DFT results

HSE06 gives In$_4$P$_3$Sb(11$\bar{2}$0) surface (#160) (4.3 Å thin film) a calculated energy band gap of 2.29 eV.
PBEsol+D3(BJ) gives Cd$_5$Se$_2$Te$_3$(100) surface (#44) (9.0 Å thin film) a calculated energy band gap of 1.51 eV. Experiment gives bulk CdSe0.4Te0.6 (alloy) a band gap of 1.32 eV (minimum of gap versus composition).
HSE06 gives Al$_3$ZnSc$_3$Ge$_2$(10$\bar{1}$0) surface (#189) (11.7 Å thin film) a calculated energy band gap of 0.00 eV.
HSE06 predicts that CrMoW$_2$N$_4$ (#189) (remark: doubtful) has a calculated energy band gap of 0.00 eV.
HSE06 predicts that the (001) surface of Sr5Se4Te (I4/m) (9.4 Å film) has a calculated energy band gap of 3.07 eV.
r²SCAN+rVV10 predicts that CrCoP$_2$ (#26) has a calculated energy band gap of 0.00 eV.
HSE06 predicts that BiSn$_2$Au$_3$(010) surface (#11) (6.3 Å thin film) has a calculated energy band gap of 0.00 eV.
HSE06 predicts that InPt$_2$Ba(10$\bar{1}$0) surface (#194) (4.0 Å thin film) has a calculated energy band gap of 0.00 eV.
r²SCAN predicts that Bi$_2$Mn$_2$Ca(010) surface (#11) (4.0 Å thin film) (remark: not the ground state) has a calculated energy band gap of 0.00 eV.
HSE06+D3 predicts that a sheet of hafnium tungstate (#164) (thickness 1 layer) has a calculated energy band gap of 5.38 eV.
PBEsol+DMFT gives Fe$_4$Co$_8$Si$_3$Ge (#221) a calculated energy band gap of 0.00 eV.
HSE06 gives CoTiGe(100) surface (#62) (9.2 Å thin film) a calculated energy band gap of 0.00 eV.
HISS gives TcSrO$_3$(100) surface (#12) (12.2 Å thin film) a calculated energy band gap of 2.22 eV.
HSE06 predicts that a (111) film of IrRh3 (about 11 Å thick, with Co for the outermost Ir) has a calculated energy band gap of 0.00 eV.
r²SCAN+D3(BJ) gives InCuAgSc(110) surface (#216) (9.2 Å thin film) a calculated energy band gap of 0.00 eV.
HSE06 predicts that Zn$_6$S$_5$Se (#21) has a calculated energy band gap of 3.07 eV.
PBEsol predicts that fluorite-type radium difluoride(110) surface (11.2 Å thin film) has a calculated energy band gap of 5.29 eV.
HSE06 gives Ga$_3$Co$_4$Ge (#123) a calculated energy band gap of 0.00 eV.
mBEEF predicts that W$_3$Nb$_3$Ta$_4$ (#38) has a calculated energy band gap of 0.00 eV.
HSE06 gives AlSc$_2$Y(110) surface (#99) (4.7 Å thin film) a calculated energy band gap of 0.00 eV.
vdW-DF2 predicts that the (11-20) surface of BaSrZn2SiSn (P3m1) (6.7 Å film) has a calculated energy band gap of 0.00 eV.
HISS+SOC gives Ga$_4$CuPt(101) surface (#123) (13.5 Å thin film) a calculated energy band gap of 0.00 eV.
PBEsol predicts that Sc$_4$CPb$_2$ (#139) (remark: doubtful: it relaxed to a cell whose proportions differ from the given one's by over 8%) has a calculated energy band gap of 0.00 eV.
HSE06 gives the (001) surface of Rh4Ni (Immm) (6.6 Å film) a calculated energy band gap of 0.00 eV.